{"formula": "a-InGaZnO4 obtained at a quenching rate of 270 K ps⁻¹", "case": "In atom (with a share of the trapped electrons; neighbours O at 2.07, 2.09 and 2.26 Å; nearest metal Ga at 2.63 Å; 3.97 Å from the defect) at interstitial H (charge -1; as a hydroxyl; nearest metals Ga at 2.2 Å, Ga at 2.3 Å, Ga at 2.6 Å, Zn at 2.7 Å and Ga at 2.8 Å)", "xc": "r2SCAN ΔSCF", "remark": "not checked against measurements; a learned potential made the glass; metals trap two of the electrons, and in HSE06 such forms are almost never as stable as charge +1; includes a lasting rearrangement of the glass; without the cell's charged background, about 0.2 eV higher per unit of positive charge", "ΔBE(In 3d) relative to the In mean in the defect-free film [eV]": 0.04}